First-principles data

Ru(0001) (clean surface), reaction [C2H2N3]H* + HfCl4 → [C2H2N3]HfCl3* + HCl at a full inhibitor layer of 1,2,4-triazole (bound by triazole → C2H3N3*; 3.8 per nm²), 1.57 nm² supercell; rev-vdW-DF2//r²SCAN+rVV10 (remark: not checked against measurements); ΔE_rxn (separated reactants → separated products) -0.53 eV
amorphous InGaZnO4 (cooled at 270 K/ps), O atom (bonded to 2 Ga and 1 Zn; 2.83 Å from the defect) at an O vacancy holding one H (charge +1; as H on metal; the missing O was bonded to 1 In and 3 Zn; nearest metals Zn at 1.9 Å, Zn at 1.9 Å, Zn at 2.3 Å, In at 2.4 Å and Ga at 3.6 Å); HSE06 on r²SCAN geometries (remark: such values missed their lab check; a learned potential made the glass; the sign means little, as η is near 1); ¹⁷O quadrupolar coupling constant C_Q 2.85 MHz
formation of W(OH)2Cl2 from WO2Cl2 and H2 via gas-phase addition; ωB97M-V//ωB97X-D3(BJ) (remark: not checked against measurements; strong spin-orbit coupling is left out); ΔH‡(298 K) relative to separated reactants on the singlet surface 249.4 kJ mol⁻¹
reaction Hf(cyclo[CCHCHCHCH])* → Hf* + cyclo[CCHCHCHCH]* on Hf/N-terminated HfN(100); harmonic transition-state theory on RPBE//rev-vdW-DF2 (remark: the program warned about an electronic state; DFT didn't follow the whole path); 200 °C forward rate constant, log10(k/s⁻¹) -12.3; 300 °C forward rate constant, log10(k/s⁻¹) -7.9; 400 °C forward rate constant, log10(k/s⁻¹) -4.8; log₁₀(k_−1/s⁻¹), reverse step, per site with θ = 1 for each reacting adsorbate, T = 300 °C 7.3